Simulation summary

We ran r2SCAN on CaZr2Zn9 [R-3m] (remark: metallic, and in good metals electrons carry most of the heat) and found that its Pugh's ductility index (B/G) is 1.70, its P-wave velocity VP is 4.97 km/s, its transverse sound velocity is 2.85 km/s, its Debye sound velocity vD is 3.17 km/s, its characteristic Debye temperature Θ is 369 K and its minimum lattice thermal conductivity is 0.91 W/m-K.
We ran r2SCAN on copper magnesium tin selenide [P-42m] and found that its Pugh's ductility index (B/G) is 2.63, its P-wave velocity VP is 4.20 km/s, its transverse sound velocity is 2.11 km/s, its Debye sound velocity vD is 2.37 km/s, its characteristic Debye temperature Θ is 244 K and its minimum lattice thermal conductivity is 0.56 W/m-K.
We ran r2SCAN on ZnPbP14 [Pnma] and found that its Pugh's ductility index (B/G) is 1.38, its P-wave velocity VP is 4.13 km/s, its transverse sound velocity is 2.50 km/s, its Debye sound velocity vD is 2.77 km/s, its characteristic Debye temperature Θ is 297 K and its minimum lattice thermal conductivity is 0.66 W/m-K.
We ran r2SCAN on Sc2PdB6 [Pbam] (remark: metallic, and in good metals electrons carry most of the heat) and found that its Pugh's ductility index (B/G) is 1.37, its P-wave velocity VP is 9.03 km/s, its transverse sound velocity is 5.49 km/s, its Debye sound velocity vD is 6.07 km/s, its characteristic Debye temperature Θ is 845 K and its minimum lattice thermal conductivity is 2.4 W/m-K.